compound & case & method & remark & result \\
\hline
aqueous cleavage of the Ge-Ge bond of Ge(OGeH3)(GeH3)2-GeH3 (a cluster model of germanium under its native oxide) by F⁻ & direct mechanism with no adduct intermediate, 3 additional explicit waters, etchant concentration 1 mol/L & r2SCAN-D4/SMD//B3LYP-D4 & this method missed its lab check & ΔG(separated reactants → reactant complex) at 25 °C 26.9 kJ/mol; Gibbs energy with respect to the infinitely separated reactants of the intermediate with the bond cleaved and a new group attached to the centre at 25 °C 112.2 kJ/mol; Gibbs free energy ΔG at 25 °C of the second transition state, in which the Ge–O bond forms and hydrogen is transferred, referenced to infinitely separated reactants 121.5 kJ/mol; free energy of the product complex with respect to the isolated reactants at 25 °C 50.0 kJ/mol \\
wet-etch cleavage of the Si-C bond of Si(OH)$_3$-C$_6$H$_5$ by OH⁻ in water (cluster stand-in for an as-deposited or plasma-exposed low-k film) & 3 added explicit waters, c(etchant) = 1 mol/L, along the associative path & ωB97M-V/SMD//B3LYP-D4 & this method missed its lab check & ΔG(separated reactants → reactant complex) at 25 °C -13.5 kJ/mol; G(TS1) − G(separated reactants) for Si–O formation at 25 °C 35.8 kJ/mol; Gibbs free energy of the intermediate (adduct) relative to the separated reactants at 25 °C 17.3 kJ/mol; G$_{rel}$(TS2) at 25 °C (Si–C bond rupture and H transfer, separated reactants = 0) 102.1 kJ/mol; free energy of the product complex with respect to the isolated reactants at 25 °C -113.0 kJ/mol \\
breaking of the Si-Ge bond in a cluster model of SiGe, Si(GeH$_3$)(OH)F-GeH$_3$, on reaction with HF$_2$⁻ in the aqueous phase & 3 added explicit waters, c(etchant) = 1 mol/L, along the associative path & ωB97M-V/SMD//B3LYP-D4 & this method missed its lab check & ΔG(separated reactants → reactant complex) at 25 °C 18.3 kJ/mol; G(TS1) − G(separated reactants) for Si–F formation at 25 °C 22.6 kJ/mol; free energy of intermediate 1 (adduct) at 25 °C with respect to the separated reactants 5.7 kJ/mol; Gibbs free energy of the second intermediate (bond cleaved, new group on the central atom) relative to the separated reactants at 25 °C 22.6 kJ/mol; free energy of the H-transfer transition state TS3 relative to the isolated reactants at 25 °C 27.0 kJ/mol; free energy of the product complex with respect to the isolated reactants at 25 °C -115.8 kJ/mol \\
reaction of H$_3$O⁺(aq) with the SiGe model cluster SiH(OH)$_2$-GeH$_3$ that hydrolyzes the Si–Ge bond & direct mechanism with no adduct intermediate, 3 additional explicit waters, etchant concentration 1 mol/L & r2SCAN-D4/SMD//B3LYP-D4 & this method missed its lab check; probably too high, as the hydronium must stay beside the bond & ΔG(separated reactants → reactant complex) at 25 °C 25.9 kJ/mol; TS1 Gibbs energy at 25 °C referenced to the separated reactants (silicon–oxygen bond formation, silicon–germanium bond cleavage and hydrogen transfer) 114.6 kJ/mol; Gibbs energy with respect to the infinitely separated reactants of the intermediate with the bond cleaved and a new group attached to the centre at 25 °C 86.4 kJ/mol; ΔG‡ of TS2 (2 H transfers) measured from the separated reactants at 25 °C 78.6 kJ/mol; free energy of the product complex with respect to the isolated reactants at 25 °C -55.2 kJ/mol \\
the aqueous oxidation of the Si-Si bond of SiH(SiH3)2-SiH3 (a cluster model of silicon) by H2O2 with H3O⁺ & 3 further explicit waters, etchant at 1 mol/L, its parts already together, one-step oxidation & PBE0-D3(BJ)/SMD//B3LYP-D4 & this method missed its lab check & ΔG(separated reactants → reactant complex) at 25 °C 24.3 kJ/mol; transition-state Gibbs free energy relative to separated reactants, formation of 2 Si-O bonds with Si-Si and O-O cleavage and 3 H transfers at 25 °C 127.1 kJ/mol \\
breaking of the Si-N bond by HF$_2$⁻(aq) in SiN_x modeled as the cluster Si(OH)$_3$-NHSiH$_3$ & 6 added explicit waters, c(etchant) = 1 mol/L, along the associative path & PBE0-D3(BJ)/SMD//B3LYP-D4 & this method missed its lab check & ΔG(separated reactants → reactant complex) at 25 °C 7.7 kJ/mol; G(TS1) − G(separated reactants) for Si–F formation at 25 °C 55.0 kJ/mol; Gibbs free energy of the intermediate (adduct) relative to the separated reactants at 25 °C 4.0 kJ/mol; Gibbs energy at 25 °C of the second transition state, where the silicon–nitrogen bond breaks, referenced to infinitely separated reactants 10.4 kJ/mol; free energy of the product complex with respect to the isolated reactants at 25 °C -29.2 kJ/mol \\
aqueous cleavage of the Hf-O bond in Hf(OH)$_3$-OZr(OH)$_3$ (cluster model of doped or mixed HfO$_2$) by OH⁻ & extra explicit H2O: 3, etchant: 1 mol/L, reaction type: hydrolysis & r2SCAN-D4/SMD//B3LYP-D4 & this method missed its lab check; includes the metal's uptake of water; the metal may hold too few waters; forms with a further bridge, which can be much lower, were left out & ΔG(separated reactants → reactant complex) at 25 °C -123.9 kJ/mol; free energy change from the separate reactants to the Hf-O bond-breaking transition state at 25 °C -70.2 kJ/mol \\
the aqueous cleavage of the Si-N bond of SiCl(OH)2-NHSiH3 (a cluster model of nitride with leftover Cl) by HO2⁻ (keeping its O-O bond) & 3 further explicit waters, etchant at 1 mol/L, associative path & ωB97M-V/C-PCM//B3LYP-D4 & this method missed its lab check & ΔG(separated reactants → reactant complex) at 25 °C -33.8 kJ/mol; G(TS1) − G(separated reactants) for Si–O formation at 25 °C 8.8 kJ/mol; free energy of intermediate 1 (adduct) at 25 °C with respect to the separated reactants -49.7 kJ/mol; G(TS2) − G(separated reactants) for H transfer at 25 °C 14.9 kJ/mol; relative Gibbs energy of the adduct INT2 (25 °C, separated reactants as zero) -3.6 kJ/mol; free energy of the H-transfer transition state TS3 relative to the isolated reactants at 25 °C 17.9 kJ/mol \\
breaking of the In-P bond in a cluster model of InP, In(OH)$_2$(H$_2$O)-PH$_2$, on reaction with OH⁻ in the aqueous phase & extra explicit H2O: 6, etchant: 1 mol/L, reaction type: hydrolysis & LC-ωPBE-D3(BJ)/SMD//B3LYP-D4 & this method missed its lab check; includes the metal's uptake of water; the metal may hold too few waters & ΔG(separated reactants → reactant complex) at 25 °C -46.4 kJ/mol; ΔG(TS1) relative to the separated reactants, In-P bond breaking, 25 °C 54.0 kJ/mol; free energy of intermediate INT relative to the separated reactants, cleaved bond and no new ligand other than water on the metal, 25 °C 45.8 kJ/mol; G(TS2) − G(separated reactants) for H transfer at 25 °C 47.1 kJ/mol; free energy of the product complex with respect to the isolated reactants at 25 °C -20.9 kJ/mol \\
aqueous germanium–hydrogen bond oxidation in the Ge(SiH$_3$)$_2$(OH)–H cluster model of SiGe with H$_2$O$_2$ as the oxidant & stepwise oxidative pathway, 1 M etchant, 3 added explicit waters & ωB97M-V/C-PCM//B3LYP-D4 & this method missed its lab check & ΔG(separated reactants → reactant complex) at 25 °C 18.8 kJ/mol; free energy of activation from the separated reactants to the first transition state at 25 °C (Ge–O bond formation with 3 hydrogen transfers) 110.6 kJ/mol; Gibbs free energy of the intermediate (adduct) relative to the separated reactants at 25 °C 98.2 kJ/mol; free energy of the product complex with respect to the isolated reactants at 25 °C -363.8 kJ/mol \\
aqueous oxidation of the Si-Si bond of SiH2-SiH2 in the ring SiH2(SiH2)5 (a cluster model of amorphous silicon) by H2O2 & stepwise oxidative pathway, 1 M etchant, 3 added explicit waters & ωB97M-V/C-PCM//B3LYP-D4 & this method missed its lab check & ΔG(separated reactants → reactant complex) at 25 °C 37.8 kJ/mol; Gibbs free energy of the intermediate (adduct) relative to the separated reactants at 25 °C 116.8 kJ/mol; relative Gibbs energy of TS2 at 25 °C (forming Si-O, breaking Si-Si and O-O, transferring H, separated reactants = 0) 140.1 kJ/mol; free energy of the product complex with respect to the isolated reactants at 25 °C -452.5 kJ/mol \\
aqueous cleavage of the Si-O bond of Si(OH)F2-OH by two HF & reactants plus 3 explicit H2O, preformed etchant complex conc. 1 M, associative mechanism & PBE0-D3(BJ)/SMD//B3LYP-D4 & this method missed its lab check & ΔG(separated reactants → reactant complex) at 25 °C 12.5 kJ/mol; free energy of activation from the separated reactants to the first transition state at 25 °C (Si–F bond formation with 2 hydrogen transfers) 42.9 kJ/mol; free energy of intermediate 1 (adduct) at 25 °C with respect to the separated reactants 11.2 kJ/mol; relative Gibbs energy of the adduct INT2 (25 °C, separated reactants as zero) 12.6 kJ/mol; free energy at 25 °C of the third activated complex (cleavage of the Si-O bond) with the separated reactants taken as zero 38.5 kJ/mol; free energy of the product complex with respect to the isolated reactants at 25 °C -11.1 kJ/mol \\